Simulation summary

compound, case, theory, remark, ETS − EIS [eV]
nitrogen dangling bond with two Ga and one Al back-bond neighbors near the interface between Al2O3 and Al0.25Ga0.75N(0001), "1.1 Å into the Al0.25Ga0.75N from interface 2, the N face, (000-1), of Al0.25Ga0.75N against Al2O3, total charge 0, reaction: N• + H2 → N-H + H", RPBE, "one path at one site in one model; the start was held apart, and is no minimum; a doubtful saddle; no saddle lies above both ends; not checked against measurements", 0.00